First-principles data

The initial uptake of tricarbonyl(trimethylenemethane)ruthenium after the inhibitor benzenethiol (100 Pa; a full layer wherever it stays) on bare Ru(0001) vs. methylated a-SiO2 as a SiOCH model (2.8 nm⁻² Si-CH3, 1.4 nm⁻² OH) (precursor at 10 Pa) was studied in transition-state theory on r2SCAN+rVV10 (no better than guessing on published processes) (remark: this method missed its lab check on sticking probabilities; first steps on ideal surfaces, not a film's selectivity; one patch of a glass that a learned potential made; the slab may have a lower form; this approach missed its lab check on selectivity; uptake on Ru(0001) is rough; uptake on SiOCH may be too low), where its log10 of the ratio of the uptake rate on Ru(0001) to that on SiOCH at 150 °C equals -1.7.